Simulation summary

the aqueous cleavage of the Ge-Si bond of GeH2(SiH3)-SiH3 (a cluster model of SiGe) by OH⁻, 2 further explicit waters, etchant at 1 mol/L, direct path with no adduct | DLPNO-CCSD(T)/CBS//B3LYP-D4 plus ωB97M-V/SMD solvation (remark: this method missed its lab check) | Gibbs energy of the reactant complex relative to the separated reactants (25 °C): 29.3 kJ/mol | Gibbs energy of the first transition state relative to the separated reactants (Ge-O forms and Ge-Si breaks, 25 °C): 113.6 kJ/mol | Gibbs energy of the intermediate relative to the separated reactants (with the bond broken and a new group on the center, 25 °C): 101.9 kJ/mol | Gibbs energy of the second transition state relative to the separated reactants (H transfer, 25 °C): 109.3 kJ/mol | Gibbs energy of the product complex relative to the separated reactants (25 °C): 29.4 kJ/mol
cubic molybdenum (Mo) (Im-3m, #229), Pt impurity on the (110) surface, surface: vicinal (5 4 -1), unreconstructed, step direction: [1-11], terrace width: 11.5 Å, line density: 1 Pt per 8.1 Å of step, site: step edge, substituting Mo | DFT (PBEsol) | height above the unrelaxed step edge: -0.18 Å | offset from the unrelaxed step edge towards the lower terrace: -0.13 Å | shortest Pt-Mo distance: 2.58 Å
bare rutile-type SnO2(110), recoil ejection of O from the surface, kick 25° from the outward normal at a random open azimuth to the outermost O, which has 2 O-Sn bonds to the surface, 1.29 nm² cell at 0 K | r2SCAN meta-GGA | mean length of its O-Sn bonds to the surface (before the kick): 1.98 Å | Bader charge of the kicked O (before the kick): -1.19 e | mean Bader charge of the Sn bonded to it (before the kick): 2.51 e
beta-Si3N4 (P63/m), Os on Si's site, charge +2, spin 1, about Cs symmetry, nucleus: Si with 4 N at 1.71 to 1.79 Å, 3.1 Å from the atom with the most spin, mean of 2 alike | HSE06 hybrid DFT (remark: the ground state is unsure; the isotropic part lacks core polarization) | principal ²⁹Si hyperfine value (smallest in size): -5.22 MHz | principal ²⁹Si hyperfine value (middle in size): -5.40 MHz | principal ²⁹Si hyperfine value (largest in size): -8.20 MHz